RPBE on rescaled r2SCAN geometries gives an unsupported 0.78-nm-thick nanosheet with (111) faces, made of AlRu (Pm-3m) (9 atomic planes, both outermost planes Al, [1-21] transport at 300 K) (remark: not checked against measurements) a ballistic electrical conductance per unit transverse length of 5.22 G₀/nm, a conductance per unit cross-section in the ballistic limit of 0.516 ×10¹⁵ S/m², a conductance per unit cross section relative to bulk in the ballistic limit of 0.387 and a conductivity relative to bulk at the same constant relaxation time of 0.195. RPBE on rescaled r2SCAN geometries predicts that an unsupported 1.75-nm-thick nanosheet with (0001) faces, made of MoP (P-6m2) (11-atomic-layer slab, Mo termination on both surfaces, ordered N overlayer adsorbed on the upper one at a coverage of 5.5 atoms/nm², 300 K, current ∥ [1-100]) (remark: not checked against measurements) has a ballistic electrical conductance per unit width with a rigid -0.2 eV shift of the Fermi level of 11.9 G₀/nm, a ballistic electrical conductance per unit width with a rigid -0.1 eV shift of the Fermi level of 11.1 G₀/nm, a ballistic electrical conductance per unit width with a rigid +0.1 eV shift of the Fermi level of 10.4 G₀/nm and a ballistic electrical conductance per unit width with a rigid +0.2 eV shift of the Fermi level of 10.1 G₀/nm. RPBE on rescaled r2SCAN geometries predicts that a free-standing 0.72 nm thick (110) film of Al3Sc (Pm-3m) (5 atomic layers, both faces Al-terminated, with 4.2 Cl atoms/nm² adsorbed in an ordered layer on the top face, 300 K, current along [001]) (remark: not checked against measurements) has a ballistic electrical conductance per unit width with a rigid -0.2 eV shift of the Fermi level of 5.70 G₀/nm, a ballistic electrical conductance per unit width with a rigid -0.1 eV shift of the Fermi level of 6.26 G₀/nm, a ballistic electrical conductance per unit width with a rigid +0.1 eV shift of the Fermi level of 5.86 G₀/nm and a ballistic electrical conductance per unit width with a rigid +0.2 eV shift of the Fermi level of 5.86 G₀/nm. PBEsol + non-self-consistent spin-orbit coupling on rescaled r2SCAN geometries predicts that an unsupported 1.35-nm-thick nanosheet with (110) faces, made of Rh (Fm-3m) ([001] transport, 10 ML slab, 300 K) (remark: not checked against measurements; functionals differ widely on its moments) has a ballistic electrical conductance per unit width with a rigid -0.2 eV shift of the Fermi level of 21.6 G₀/nm, a ballistic electrical conductance per unit width with a rigid -0.1 eV shift of the Fermi level of 21.1 G₀/nm, a ballistic electrical conductance per unit width with a rigid +0.1 eV shift of the Fermi level of 23.7 G₀/nm and a ballistic electrical conductance per unit width with a rigid +0.2 eV shift of the Fermi level of 24.2 G₀/nm.